First-principles data

## rutile GeO2 [P42/mnm], Y on Ge's site, charge 0, spin 1/2, about Cs symmetry, nucleus: Ge with 6 O at 1.83 to 1.96 Å, 1.96 Å from the atom with the most spin
DD-PBE0 on HSE06 geometries results
e²qQ/h of ⁷³Ge: 17.6 MHz
local spin population from Voronoi analysis: -0.008 electrons